Calculations on antimony at the silicon position (SbSi) in 4H-carborundum (4H polytype, hexagonal (h) Si site, charge +1) with HSE06 (partly with r2SCAN force constants) + T-matrix (remark: not checked against measurements; the defect's scattering is probably a little low; a charged defect's resonance can depend on the cell's size; from a small supercell, whose images affect the defect strongly) yield a lowest resonant phonon-scattering frequency, sharp or broad, from the scattering phase shifts of 5.1 THz.
Calculations on an interstitial cobalt atom (Co_i) in diamond cubic elemental silicon (charge +1, 2 unpaired electrons) with HSE06 (partly with r2SCAN force constants) + T-matrix (remark: not checked against measurements; leaves out scattering by the defect's spin or reorientation) yield a lowest resonant phonon-scattering frequency, sharp or broad, from the scattering phase shifts of 5.0 THz.